Crystal & System & Theory & Remark & Result \\
\hline
a-InZnO (In:Zn = 1:3) & Zn atom (bonded to 4 O; 3.96 Å from the defect) at an O vacancy (charge 0; the missing O was bonded to 3 In and 1 Zn; nearest metals In at 1.8 Å, In at 2.0 Å, Zn at 2.5 Å, In at 2.7 Å and In at 3.5 Å) & r2SCAN & not checked against measurements; a learned potential made the glass; it may ionize in a larger cell; with the core hole its sign may differ & initial-state ΔBE(Zn 1s) vs. the Zn mean in the defect-free film -0.08 eV; initial-state ΔBE(Zn 1s) vs. the same atom without the defect 0.06 eV \\
amorphous In-Ga-Zn-O (In:Ga:Zn = 2:1:3) & Zn atom (bonded to 4 O; 3.81 Å from the defect) at an O vacancy holding one H (charge -1; as H on metal; the missing O was bonded to 1 In and 2 Zn; nearest metals Zn at 1.2 Å, In at 1.8 Å, Zn at 2.0 Å, Zn at 3.2 Å and Zn at 3.3 Å) & r2SCAN & not checked against measurements; a learned potential made the glass; it may ionize in a larger cell; metals trap two of the electrons, and in HSE06 such forms are almost never as stable as charge +1; without the cell's charged background, about 0.2 eV higher per unit of positive charge; with the core hole its sign may differ & initial-state ΔBE(Zn 1s) vs. the Zn mean in the defect-free film -0.41 eV; initial-state ΔBE(Zn 1s) vs. the same atom without the defect 0.00 eV \\
a-GaZnO (Ga:Zn = 1:2) & Zn atom (bonded to 4 O; 3.26 Å from the defect) at an O vacancy holding one H (charge +1; as H on metal; the missing O was bonded to 1 Ga and 2 Zn; nearest metals Ga at 1.8 Å, Zn at 1.9 Å, Zn at 2.4 Å, Zn at 3.3 Å and Zn at 3.4 Å) & r2SCAN & not checked against measurements; a learned potential made the glass; without the cell's charged background, about 0.2 eV higher per unit of positive charge; with the core hole its sign may differ & initial-state ΔBE(Zn 1s) vs. the Zn mean in the defect-free film -0.08 eV; initial-state ΔBE(Zn 1s) vs. the same atom without the defect 0.14 eV \\
amorphous In-Ga-Zn-O (In:Ga:Zn = 5:1:3) & Zn atom (bonded to 4 O; 2.78 Å from the defect) at an O vacancy with one H 3.8 Å away (charge -1; as H on metal; the missing O was bonded to 1 Ga and 2 Zn; the metals nearest to the vacant site are In at 1.6 Å, In at 1.8 Å, Zn at 1.9 Å, Zn at 3.5 Å and In at 3.6 Å) & r2SCAN & not checked against measurements; a learned potential made the glass; it may ionize in a larger cell; metals trap two of the electrons, and in HSE06 such forms are almost never as stable as charge +1; without the cell's charged background, about 0.2 eV higher per unit of positive charge; with the core hole its sign may differ & initial-state ΔBE(Zn 1s) vs. the Zn mean in the defect-free film 0.42 eV; initial-state ΔBE(Zn 1s) vs. the same atom without the defect 0.02 eV \\
a-GaZnO (Ga:Zn = 1:1) & Zn atom (bonded to 4 O; 2.52 Å from the defect) at interstitial H (charge -1; as a hydroxyl; nearest metals Zn at 2.2 Å, Zn at 2.3 Å, Zn at 2.4 Å, Zn at 2.5 Å and Zn at 2.8 Å) & r2SCAN & not checked against measurements; a learned potential made the glass; metals trap two of the electrons; includes a lasting rearrangement of the glass; without the cell's charged background, about 0.2 eV higher per unit of positive charge; with the core hole its sign may differ & initial-state ΔBE(Zn 1s) vs. the Zn mean in the defect-free film 0.11 eV; initial-state ΔBE(Zn 1s) vs. the same atom without the defect -0.14 eV \\
amorphous In-Ga-Zn-O (In:Ga:Zn = 3:1:1) & Zn atom (bonded to 4 O; 2.54 Å from the defect) at interstitial H (charge +1; as a hydroxyl; nearest metals In at 2.4 Å, Zn at 2.5 Å, Zn at 2.6 Å, In at 2.6 Å and In at 2.6 Å) & r2SCAN & not checked against measurements; a learned potential made the glass; without the cell's charged background, about 0.2 eV higher per unit of positive charge; with the core hole its sign may differ & initial-state ΔBE(Zn 1s) vs. the Zn mean in the defect-free film 0.18 eV; initial-state ΔBE(Zn 1s) vs. the same atom without the defect 0.06 eV \\
amorphous In-Ga-Zn oxide (In:Ga:Zn = 1:3:6) & Zn atom (bonded to 4 O; 3.76 Å from the defect) at an O vacancy (charge 0; the missing O was bonded to 1 Ga and 3 Zn; nearest metals Zn at 1.5 Å, Ga at 2.2 Å, Zn at 2.4 Å, Zn at 2.6 Å and Ga at 3.1 Å) & r2SCAN & not checked against measurements; a learned potential made the glass; it may ionize in a larger cell; with the core hole its sign may differ & initial-state ΔBE(Zn 1s) vs. the Zn mean in the defect-free film 0.34 eV; initial-state ΔBE(Zn 1s) vs. the same atom without the defect 0.00 eV \\
amorphous In-Ga-Zn-O (In:Ga:Zn = 1:1:4) & Zn atom (bonded to 4 O; 3.87 Å from the defect) at an O vacancy (charge +2; the missing O was bonded to 2 In and 2 Zn; nearest metals Zn at 2.2 Å, Zn at 2.2 Å, Ga at 2.7 Å, In at 2.8 Å and In at 2.9 Å) & r2SCAN & not checked against measurements; a learned potential made the glass; without the cell's charged background, about 0.2 eV higher per unit of positive charge; with the core hole its sign may differ & initial-state ΔBE(Zn 1s) vs. the Zn mean in the defect-free film -0.05 eV; initial-state ΔBE(Zn 1s) vs. the same atom without the defect 0.08 eV \\
amorphous In-Ga-Zn-O (In:Ga:Zn = 1:4:1) & Zn atom (bonded to 4 O; 3.99 Å from the defect) at an O vacancy holding one H (charge +1; as H on metal; the missing O was bonded to 1 In and 2 Ga; nearest metals Ga at 2.0 Å, In at 2.1 Å, Ga at 2.2 Å, Ga at 3.1 Å and In at 3.6 Å) & r2SCAN & not checked against measurements; a learned potential made the glass; without the cell's charged background, about 0.2 eV higher per unit of positive charge; with the core hole its sign may differ & initial-state ΔBE(Zn 1s) vs. the Zn mean in the defect-free film -0.03 eV; initial-state ΔBE(Zn 1s) vs. the same atom without the defect 0.11 eV \\
amorphous In-Ga-Zn-O (In:Ga:Zn = 5:1:6) & Zn atom (bonded to 4 O; 2.97 Å from the defect) at an O vacancy (charge +2; the missing O was bonded to 1 In and 2 Zn; nearest metals In at 2.2 Å, Zn at 2.7 Å, Zn at 2.8 Å, Zn at 2.8 Å and Zn at 3.0 Å) & r2SCAN & not checked against measurements; a learned potential made the glass; includes a lasting rearrangement of the glass; without the cell's charged background, about 0.2 eV higher per unit of positive charge; with the core hole its sign may differ & initial-state ΔBE(Zn 1s) vs. the Zn mean in the defect-free film 0.01 eV; initial-state ΔBE(Zn 1s) vs. the same atom without the defect -0.27 eV \\
a-InGaZnO4 (cooling rate 3 K/ps) & Zn atom (bonded to 4 O; to 5 O without the defect; 3.64 Å from the defect) at interstitial H (charge -1; as H on metal; nearest metals Ga at 1.8 Å, In at 1.9 Å, Ga at 2.6 Å, In at 2.8 Å and Zn at 3.5 Å) & r2SCAN & not checked against measurements; a learned potential made the glass; usually not the lowest form at this charge; includes a lasting rearrangement of the glass; without the cell's charged background, about 0.2 eV higher per unit of positive charge; with the core hole its sign may differ & initial-state ΔBE(Zn 1s) vs. the Zn mean in the defect-free film -0.03 eV; initial-state ΔBE(Zn 1s) vs. the same atom without the defect -0.20 eV \\
a-GaZnO (Ga:Zn = 2:1) & Zn atom (bonded to 5 O; to 4 O without the defect; 3.84 Å from the defect) at an O vacancy holding one H (charge +1; as H on metal; the missing O was bonded to 3 Ga; nearest metals Ga at 1.8 Å, Ga at 1.9 Å, Ga at 2.8 Å, Ga at 3.5 Å and Ga at 3.7 Å) & r2SCAN & not checked against measurements; a learned potential made the glass; includes a lasting rearrangement of the glass; without the cell's charged background, about 0.2 eV higher per unit of positive charge; with the core hole its sign may differ & initial-state ΔBE(Zn 1s) vs. the Zn mean in the defect-free film -0.27 eV; initial-state ΔBE(Zn 1s) vs. the same atom without the defect -0.03 eV \\
amorphous In-Zn oxide (In:Zn = 1:5) & Zn atom (bonded to 3 O; 3.75 Å from the defect) at an O vacancy (charge +2; the missing O was bonded to 4 Zn; nearest metals Zn at 2.1 Å, Zn at 2.4 Å, Zn at 2.5 Å, Zn at 3.1 Å and Zn at 3.2 Å) & r2SCAN & not checked against measurements; a learned potential made the glass; includes a lasting rearrangement of the glass; without the cell's charged background, about 0.2 eV higher per unit of positive charge; with the core hole its sign may differ & initial-state ΔBE(Zn 1s) vs. the Zn mean in the defect-free film 1.05 eV; initial-state ΔBE(Zn 1s) vs. the same atom without the defect 0.20 eV \\
amorphous In-Zn oxide (In:Zn = 1:1) & Zn atom (bonded to 5 O; 3.96 Å from the defect) at interstitial H (charge -1; as H on metal; nearest metals Zn at 1.6 Å, Zn at 1.7 Å, In at 3.3 Å, Zn at 3.5 Å and In at 3.6 Å) & r2SCAN & not checked against measurements; a learned potential made the glass; usually not the lowest form at this charge; without the cell's charged background, about 0.2 eV higher per unit of positive charge; with the core hole its sign may differ & initial-state ΔBE(Zn 1s) vs. the Zn mean in the defect-free film -0.36 eV; initial-state ΔBE(Zn 1s) vs. the same atom without the defect -0.04 eV \\
a-InZnO (In:Zn = 1:2) & Zn atom (neighbours O at 1.92, 1.95 and 1.99 Å; H at 1.63 Å; nearest metal Zn at 2.80 Å; 1.63 Å from the defect) at an O vacancy holding one H (charge -1; as H on metal; the missing O was bonded to 4 Zn; nearest metals Zn at 1.8 Å, Zn at 1.8 Å, Zn at 2.0 Å, Zn at 2.1 Å and Zn at 2.9 Å) & r2SCAN & not checked against measurements; a learned potential made the glass; it may ionize in a larger cell; metals trap two of the electrons, and in HSE06 such forms are almost never as stable as charge +1; without the cell's charged background, about 0.2 eV higher per unit of positive charge; with the core hole its sign may differ & initial-state ΔBE(Zn 1s) vs. the Zn mean in the defect-free film 0.56 eV; initial-state ΔBE(Zn 1s) vs. the same atom without the defect 0.64 eV \\
amorphous In-Ga-Zn-O (In:Ga:Zn = 1:1:2) & Zn atom (bonded to 4 O; 3.57 Å from the defect) at an O vacancy holding one H (charge -1; as H on metal; the missing O was bonded to 1 In, 1 Ga and 2 Zn; nearest metals In at 1.6 Å, Ga at 1.6 Å, Zn at 2.5 Å, Ga at 2.9 Å and Zn at 2.9 Å) & r2SCAN & not checked against measurements; a learned potential made the glass; metals trap two of the electrons, and in HSE06 such forms are almost never as stable as charge +1; without the cell's charged background, about 0.2 eV higher per unit of positive charge; with the core hole its sign may differ & initial-state ΔBE(Zn 1s) vs. the Zn mean in the defect-free film -0.35 eV; initial-state ΔBE(Zn 1s) vs. the same atom without the defect 0.20 eV \\
amorphous In-Ga-Zn-O (In:Ga:Zn = 2:1:2) & Zn atom (bonded to 5 O; 3.54 Å from the defect) at an O vacancy (charge +2; the missing O was bonded to 2 In, 1 Ga and 1 Zn; nearest metals Ga at 1.6 Å, Zn at 1.9 Å, In at 2.5 Å, In at 2.7 Å and In at 3.3 Å) & r2SCAN & not checked against measurements; a learned potential made the glass; includes a lasting rearrangement of the glass; without the cell's charged background, about 0.2 eV higher per unit of positive charge; with the core hole its sign may differ & initial-state ΔBE(Zn 1s) vs. the Zn mean in the defect-free film -0.33 eV; initial-state ΔBE(Zn 1s) vs. the same atom without the defect 0.16 eV \\
a-GaZnO (Ga:Zn = 5:1) & Zn atom (bonded to 4 O; 3.31 Å from the defect) at interstitial H (charge +1; as a hydroxyl; nearest metals Ga at 2.4 Å, Ga at 2.5 Å, Ga at 2.9 Å, Ga at 3.1 Å and Zn at 3.3 Å) & r2SCAN & not checked against measurements; a learned potential made the glass; without the cell's charged background, about 0.2 eV higher per unit of positive charge; with the core hole its sign may differ & initial-state ΔBE(Zn 1s) vs. the Zn mean in the defect-free film 0.28 eV; initial-state ΔBE(Zn 1s) vs. the same atom without the defect 0.14 eV \\
a-GaZnO (Ga:Zn = 1:5) & Zn atom (bonded to 5 O; to 4 O without the defect; 3.73 Å from the defect) at an O vacancy holding two H (charge 0; as two H on metals; the missing O was bonded to 1 Ga and 3 Zn; nearest metals Ga at 1.6 Å, Zn at 2.1 Å, Zn at 2.2 Å, Zn at 3.0 Å and Zn at 3.5 Å) & r2SCAN & not checked against measurements; a learned potential made the glass; includes a lasting rearrangement of the glass; with the core hole its sign may differ & initial-state ΔBE(Zn 1s) vs. the Zn mean in the defect-free film -0.27 eV; initial-state ΔBE(Zn 1s) vs. the same atom without the defect -0.31 eV \\
amorphous In-Ga-Zn-O (In:Ga:Zn = 1:3:2) & Zn atom (bonded to 5 O; 3.65 Å from the defect) at an O vacancy (charge +2; the missing O was bonded to 1 In and 2 Ga; nearest metals Ga at 2.4 Å, In at 2.5 Å, Ga at 2.5 Å, Zn at 2.9 Å and Zn at 3.3 Å) & r2SCAN & not checked against measurements; a learned potential made the glass; without the cell's charged background, about 0.2 eV higher per unit of positive charge; with the core hole its sign may differ & initial-state ΔBE(Zn 1s) vs. the Zn mean in the defect-free film -0.15 eV; initial-state ΔBE(Zn 1s) vs. the same atom without the defect -0.30 eV \\
amorphous In-Ga-Zn-O (In:Ga:Zn = 1:2:1) & Zn atom (bonded to 4 O; 3.85 Å from the defect) at interstitial H (charge -1; as H on metal; nearest metals Ga at 1.5 Å, Ga at 2.6 Å, Ga at 2.8 Å, Ga at 3.4 Å and Zn at 3.4 Å) & r2SCAN & not checked against measurements; a learned potential made the glass; usually not the lowest form at this charge; includes a lasting rearrangement of the glass; without the cell's charged background, about 0.2 eV higher per unit of positive charge; with the core hole its sign may differ & initial-state ΔBE(Zn 1s) vs. the Zn mean in the defect-free film -0.33 eV; initial-state ΔBE(Zn 1s) vs. the same atom without the defect 0.12 eV \\
a-InZnO (In:Zn = 2:1) & Zn atom (bonded to 4 O; 2.79 Å from the defect) at interstitial H (charge -1; as H on metal; nearest metals In at 1.9 Å, In at 2.0 Å, Zn at 2.5 Å, Zn at 2.8 Å and In at 3.0 Å) & r2SCAN & not checked against measurements; a learned potential made the glass; usually not the lowest form at this charge; without the cell's charged background, about 0.2 eV higher per unit of positive charge; with the core hole its sign may differ & initial-state ΔBE(Zn 1s) vs. the Zn mean in the defect-free film 0.21 eV; initial-state ΔBE(Zn 1s) vs. the same atom without the defect 0.23 eV \\
amorphous In-Ga-Zn oxide (In:Ga:Zn = 10:1:1) & Zn atom (neighbours O at 1.89, 1.95, 1.96 and 1.96 Å; nearest metal In at 2.91 Å), defect-free, quenched sample 6 & r2SCAN & not checked against measurements; a learned potential made the glass & initial-state ΔBE(Zn 1s) vs. the Zn mean in the defect-free film -0.51 eV \\
amorphous In-Ga-Zn-O (In:Ga:Zn = 3:2:1) & Zn atom (bonded to 4 O; to 5 O without the defect; 3.66 Å from the defect) at an O vacancy holding one H (charge +1; as H on metal; the missing O was bonded to 1 In, 2 Ga and 1 Zn; nearest metals Ga at 1.8 Å, In at 2.0 Å, Ga at 2.6 Å, Zn at 3.1 Å and Ga at 3.2 Å) & r2SCAN & not checked against measurements; a learned potential made the glass; without the cell's charged background, about 0.2 eV higher per unit of positive charge; with the core hole its sign may differ & initial-state ΔBE(Zn 1s) vs. the Zn mean in the defect-free film 0.53 eV; initial-state ΔBE(Zn 1s) vs. the same atom without the defect 0.39 eV \\
amorphous In-Ga-Zn-O (In:Ga:Zn = 3:1:2) & Zn atom (bonded to 5 O; to 6 O without the defect; 3.45 Å from the defect) at an O vacancy holding one H (charge -1; as H on metal; the missing O was bonded to 1 In and 2 Zn; nearest metals Zn at 1.8 Å, Zn at 2.0 Å, In at 2.1 Å, In at 3.3 Å and Ga at 3.4 Å) & r2SCAN & not checked against measurements; a learned potential made the glass; it may ionize in a larger cell; metals trap two of the electrons, and in HSE06 such forms are almost never as stable as charge +1; without the cell's charged background, about 0.2 eV higher per unit of positive charge; with the core hole its sign may differ & initial-state ΔBE(Zn 1s) vs. the Zn mean in the defect-free film -0.20 eV; initial-state ΔBE(Zn 1s) vs. the same atom without the defect 0.13 eV \\
amorphous In-Ga-Zn-O (In:Ga:Zn = 2:3:1) & Zn atom (bonded to 4 O; 3.38 Å from the defect) at an O vacancy holding two H (charge +2; as one H on metal and a hydroxyl; the missing O was bonded to 2 In and 1 Ga; nearest metals Ga at 1.8 Å, In at 2.1 Å, In at 2.5 Å, Ga at 2.9 Å and Zn at 3.1 Å) & r2SCAN & not checked against measurements; a learned potential made the glass; without the cell's charged background, about 0.2 eV higher per unit of positive charge; with the core hole its sign may differ & initial-state ΔBE(Zn 1s) vs. the Zn mean in the defect-free film 0.02 eV; initial-state ΔBE(Zn 1s) vs. the same atom without the defect 0.41 eV \\